Computed values

According to r2SCAN+D3(BJ), arsenic replacing selenium (site 3 of 5) in Mo3VSe7Te (Cm) (1 in 28) has a substitution energy of 1.40 eV.
In experiments on SnO2 (P42/mnm), the ionisation energy is 8.6 eV. According to vdW-DF-cx, rutile SnO2 (101) (P42/mnm) (13.3 Å film) has an ionization potential of 7.25 eV.
At the vdW-DF-cx level, the neutral carbon vacancy in GeSiC (P-3m1) (24-atom cell) shows a density of states within about 0.4 eV of the Fermi level of 0.167 states/eV per atom.
At the optB86b-vdW level, TiW2Al5 (P4/mmm) shows a density of states within about 0.4 eV of the Fermi level of 0.631 states/eV per atom.
At the N12-SX level, Rb4CdP2 (R-3m) shows a volume of 40.0 Å³/atom.
At the r²SCAN level, RhPd2Cu5 (100) (I4/mmm) (3.8 Å film) shows a surface energy of 1.79 J/m2.
At the GGA-PBEsol level, Sc3RuCo2Sn3 (P-62m) (remark: doubtful) shows a largest spin moment on one atom of 0.146 μB.
At the r²SCAN level, Al substituting for Ge in FeNi2GeO6 (R3) (1 in 4) (remark: doubtful: the cells may differ in a second way, such as a distortion that only some of them made, so their differences needn't come from the stated change) shows a density of states within about 0.4 eV of the Fermi level of 0.202 states/eV per atom.
Experiment gives bulk CrB2 (P6/mmm) a band gap of 0 eV (a metal, no gap). According to HSE, CrB2 (11-20) (R-3m) (4.3 Å film) has a computed band gap of 0.00 eV.
According to vdW-DF3-opt2, aluminum replacing germanium in CaAu2Ge2 (I4/mmm) (1 in 10) has a density of states within about 0.4 eV of the Fermi level of 0.346 states/eV per atom.
According to GGA-PBEsol, germanium replacing phosphorus in a sheet of CaPS3 (1 in 6) (remark: doubtful: the cell's symmetry or starting geometry may have kept it from a lower structure) has a largest spin moment on one atom of 0.095 μB.
According to GGA-PBEsol, the (110) surface of ScPtAgIn (F-43m) (4.7 Å film) has a surface energy of 1.20 J/m2.
At the r2SCAN+SOC level, Y8CTe3S3 (R-3m) shows a density of states within about 0.4 eV of the Fermi level of 0.421 states/eV per atom.
At the PBEsol+D3 level, Sr2Bi2O2S3 (C2/m) shows a computed widest gap near the Fermi level of 1.311 eV and a computed gap between filled and empty levels of 1.311 eV.
At the r²SCAN level, aluminum replacing germanium in Ni5Ge3 (P63/mcm) (1 in 12) shows a lattice constant a of 6.845 Å, a lattice constant c of 4.811 Å, a mean distance from the doped site to its 9 nearest neighbours of 2.448 Å and a change in volume per atom of -0.558 %.
According to PET-OMat-S (machine-learned potential), Ba3NiRu2Ir3Sb4As2 (C2) has a formation energy of -0.51 eV/atom.